DFT results

r2SCAN molecular dynamics run on cubic Ge (space group Fd3̄m), struck Ge lattice atom, PKA bonded to 4 Ge, 144-atom supercell, T = 0 K, recoil about 3° off [110] and 37° from the direction to a bonded neighbor, impact parameter 0.2 Å with the Ge atom 4.0 Å ahead (remark: not checked against measurements; from the kinematics of one head-on collision with a free atom) finished: minimum hydrogen ion kinetic energy to reach the recoil threshold for any stable defect = 576 eV, minimum helium ion kinetic energy to reach the recoil threshold for any stable defect = 157 eV, minimum boron ion kinetic energy to reach the recoil threshold for any stable defect = 68.9 eV, minimum fluorine ion kinetic energy to reach the recoil threshold for any stable defect = 47.3 eV, minimum argon ion kinetic energy to reach the recoil threshold for any stable defect = 34.0 eV, minimum arsenic ion kinetic energy to reach the recoil threshold for any stable defect = 31.1 eV
r2SCAN molecular dynamics run on HfO₂, struck O lattice atom, monoclinic baddeleyite structure, axes a < b < c, β = 99°, bonded to 3 Hf, 192-atom cell at 0 K, kicked along [-1 -0.35 0.36], 68° from pointing at a bonded neighbour, on a line that passes 0.8 Å from the Hf atom 3.5 Å ahead (remark: this method missed its lab check in oxides; from the kinematics of one head-on collision with a free atom) finished: minimum hydrogen ion kinetic energy to reach the recoil threshold for any stable defect = 153 eV, minimum helium ion kinetic energy to reach the recoil threshold for any stable defect = 53.4 eV, minimum boron ion kinetic energy to reach the recoil threshold for any stable defect = 35.5 eV, minimum fluorine ion kinetic energy to reach the recoil threshold for any stable defect = 34.5 eV, minimum argon ion kinetic energy to reach the recoil threshold for any stable defect = 41.9 eV, minimum arsenic ion kinetic energy to reach the recoil threshold for any stable defect = 59.0 eV
r2SCAN molecular dynamics run on MoS2, recoiling Mo atom, 2H polytype, bonded to 6 S, 150-atom cell at 0 K, at r2SCAN+rVV10's lattice, kicked about 3° off the line of one of its bonds, towards that neighbour, 3° from pointing at a bonded neighbour, 130° from the c axis, on a line that passes 0.1 Å from the S atom 2.4 Å ahead (remark: not checked against measurements; from the kinematics of one head-on collision with a free atom) finished: minimum hydrogen ion kinetic energy to reach the recoil threshold for any stable defect = 399 eV, minimum helium ion kinetic energy to reach the recoil threshold for any stable defect = 107 eV, minimum boron ion kinetic energy to reach the recoil threshold for any stable defect = 45.1 eV, minimum fluorine ion kinetic energy to reach the recoil threshold for any stable defect = 29.7 eV, minimum argon ion kinetic energy to reach the recoil threshold for any stable defect = 19.8 eV, minimum arsenic ion kinetic energy to reach the recoil threshold for any stable defect = 16.7 eV
r2SCAN molecular dynamics run on cubic Si (space group Fd3̄m), struck Si lattice atom, T = 0 K, 144 atoms, CN = 4 (Si), initial velocity along [-0.49 -1 -0.87], 56° off the PKA→bonded neighbor vector, impact parameter b = 1.4 Å to Si 3.6 Å ahead (remark: not checked against measurements; may be too low, as the damage wasn't relaxed; from the kinematics of one head-on collision with a free atom) finished: minimum hydrogen ion kinetic energy to reach the recoil threshold for any stable defect = 135 eV, minimum helium ion kinetic energy to reach the recoil threshold for any stable defect = 41.2 eV, minimum boron ion kinetic energy to reach the recoil threshold for any stable defect = 22.4 eV, minimum fluorine ion kinetic energy to reach the recoil threshold for any stable defect = 18.7 eV, minimum argon ion kinetic energy to reach the recoil threshold for any stable defect = 18.6 eV, minimum arsenic ion kinetic energy to reach the recoil threshold for any stable defect = 22.7 eV
r2SCAN molecular dynamics run on Si₃N₄, struck N lattice atom, β-Si3N4 structure, on a threefold axis, bonded to 3 Si, 182-atom cell at 0 K, kicked along [-0.73 0.22 0.51 1], 40° from pointing at a bonded neighbour, on a line that passes 0.4 Å from the Si atom 4.3 Å ahead (remark: not checked against measurements; from the kinematics of one head-on collision with a free atom) finished: minimum hydrogen ion kinetic energy to reach the recoil threshold for any stable defect = 59.9 eV, minimum helium ion kinetic energy to reach the recoil threshold for any stable defect = 21.7 eV, minimum boron ion kinetic energy to reach the recoil threshold for any stable defect = 15.3 eV, minimum fluorine ion kinetic energy to reach the recoil threshold for any stable defect = 15.4 eV, minimum argon ion kinetic energy to reach the recoil threshold for any stable defect = 19.5 eV, minimum arsenic ion kinetic energy to reach the recoil threshold for any stable defect = 28.3 eV